Simulation summary

According to r2SCAN on r2SCAN+rVV10 geometries, a surface Cu atom (bonded to O, and to O of the adsorbate; 0.6 Å below the adsorbate-free surface's top heavy atom) beside intact adsorbed iPrOH on clean (111) surface of Cu2O (adsorbed at a surface density of 0.81 × 10¹⁴ per cm²) (remark: another termination may be more stable; the surface is metastable, as it has a lower form; includes a rearrangement of the slab) has a Bader charge on Cu in the ground state of 0.56 e and a Bader charge on core-ionised Cu, counting the hole's positive charge of 1.14 e.
At the r2SCAN on r2SCAN+rVV10 geometries level, a surface Cu atom (bonded to 9 Cu, and to N of the adsorbate; 0.2 Å above the adsorbate-free surface's top heavy atom; one of 2 alike) beside intact adsorbed Sb(NMe2)3 on adsorbate-free Cu (111) facet (adsorbed at a surface density of 1.14 × 10¹⁴ per cm²) shows a Bader charge on Cu in the ground state of 0.20 e and a Bader charge on core-ionised Cu, counting the hole's positive charge of 0.69 e.